Task: estimate the HSE06 on r2SCAN+rVV10 geometries result for a freestanding HfO2 membrane with (001) faces and 3 cation layers, derived from the polar oIII polymorph (Pca2_1) ([001] polar axis, 1×2 in-plane supercell, 1 extra O²⁻ on the positive surface and 1 missing from the negative surface per 52 Å²) (remark: not checked against measurements).
Answer: energy of the crystal that it was cut from relative to the bulk monoclinic (P21/c) phase 72.4 meV per cation

Q: What does PBEsol on r2SCAN+rVV10 geometries give for a free-standing (001) film of 6 cation layers cut from tetragonal (P42/nmc) Hf0.5Zr0.5O2 (indexed on a 3.6 × 3.6 × 5.2 Å cell, Hf and Zr in alternate planes, with 2 H2O taken up on each face per 26 Å² cell) (remark: not checked against measurements)?
A: The energy of the crystal that it was cut from relative to the bulk monoclinic (P21/c) phase is 106.7 meV per cation.

Q: What does r2SCAN on r2SCAN+rVV10 geometries give for a freestanding ZrO2 membrane with (011) faces and 5 cation layers, derived from the polar oIII polymorph (Pca2_1) (polar along c, both faces bare) (remark: not checked against measurements)?
A: The energy of the crystal that it was cut from relative to the bulk monoclinic (P21/c) phase is 50.0 meV per cation.